At the r²SCAN+rVV10 level, the reaction Nb-O + H2 → Nb-H + H-O of one molecule with one Nb-O bond in Nb2O5 with an amorphous structure (at one 1.88 Å bond picked for a low transition state and for a low product, with the attacked Nb bonded to 5 O, and the leaving O to 2 Nb at an angle of 99° to the bond, with the molecule beside it, before it reacts) (remark: a learned potential made the glass) shows a Nb–O distance (attacked atom to leaving atom) of 1.92 Å, a d(Nb–H) between the attacked atom and the attacking atom from the molecule of 2.16 Å, a distance between the attacking H of the molecule and the transferred H of 0.76 Å and a leaving O–transferred H separation of 2.01 Å.